Calculations on Al in Fm-3m (5 GPa) with DFT-LDA (remark: doubtful: it includes the strain energy of another functional's geometry) yield an enthalpy difference with respect to bcc of -112.0 meV per atom.